Computed values

Compound, Symmetry, System, Functional, Remark, Result
orthorhombic Cs4HBr3, Cmmm, "neutral hydrogen self-interstitial, calculated in a cell of 32 atoms", r2SCAN, -, total spin moment per cell 1 μ_B; highest spin moment of any atom 0.025 μ_B
chalcopyrite zinc silicon diarsenide, I-42d, "vanadium substitutional on silicon, 1 out of 8", r²SCAN+rVV10, -, total spin moment per cell 1 μ_B; highest spin moment of any atom 1.199 μ_B
Al5As2Sb3, Cm, "Sn substituting for Sb (site 2 of 2), 1 in 9", N12, doubtful, total spin moment per cell 0.008 μ_B; highest spin moment of any atom 0.001 μ_B
cubic rhodium(III) fluoride (RhF3), Fd-3m, "oxygen substitutional on fluorine, 1 out of 24", PBEsol, -, total spin moment per cell 1 μ_B; highest spin moment of any atom 0.352 μ_B
rhombohedral K2SrSnBr6, R3, "tellurium substitutional on bromine (site 2 of 2), x_Te = 16.7%", r2SCAN, doubtful, total spin moment per cell 0.500 μ_B; highest spin moment of any atom 0.260 μ_B
monoclinic dipotassium tetrabromozincate (K2ZnBr4), P21/m, "copper substitutional on zinc, x_Cu = 12.5%", PBEsol+D3, -, total spin moment per cell 1 μ_B; highest spin moment of any atom 0.426 μ_B
rhombohedral Ga3Al5P4As4, R3m, "neutral phosphorus monovacancy (site 3 of 4), calculated in a cell of 48 atoms", HSE06, doubtful, total spin moment per cell 0.500 μ_B; highest spin moment of any atom 0.068 μ_B
tetragonal magnesium boronitride (Mg3BN3), P4/mmm, "lead substitutional on boron, 1 out of 8", AM05, doubtful, total spin moment per cell 0.014 μ_B; highest spin moment of any atom 0.003 μ_B
monoclinic silicon(IV) sulfide (SiS2), P21/c, "chromium substitutional on silicon, 1 out of 12", r²SCAN+rVV10, -, total spin moment per cell 2 μ_B; highest spin moment of any atom 1.868 μ_B
triclinic H8CdCuO4Cl4, P-1, "neutral cadmium self-interstitial, calculated in a cell of 36 atoms", SOGGA11, -, total spin moment per cell 0.000 μ_B; highest spin moment of any atom 0.000 μ_B
GdCu4In, F-43m, "neutral Cu-on-In antisite, 24-atom cell", HSE12s, "doubtful: the k-mesh, or the interpolation on it, may be too coarse", total spin moment per cell 28.5 μ_B
cubic dimagnesium silicate (Mg2SiO4), Fd-3m, "copper substitutional on silicon, 1 out of 8", PBEsol, -, total spin moment per cell 2.994 μ_B; highest spin moment of any atom 1.005 μ_B
rhombohedral Cu3P2O8, R3, "neutral interstitial hydrogen atom, calculated in a cell of 26 atoms", r2SCAN, not the ground state, total spin moment per cell 5 μ_B; highest spin moment of any atom 0.639 μ_B
beta′-lithium nickel phosphate, -, "antimony substitutional on phosphorus, 1 out of 6", PBEsol, -, total spin moment per cell 12 μ_B; highest spin moment of any atom 1.605 μ_B
wolframite-type ScTaO4, P2/c, "Br substituting for O (next to 2 Sc and 1 Ta), 1 in 16", PBEsol, -, total spin moment per cell 1 μ_B
2H-molybdenum(IV) telluride, P63/mmc, "calcium substitutional on molybdenum, 1 out of 8", MS1, "doubtful: the moment doesn't fit the electron count, so bands are partly filled on this k-mesh", total spin moment per cell 2.257 μ_B; highest spin moment of any atom 0.454 μ_B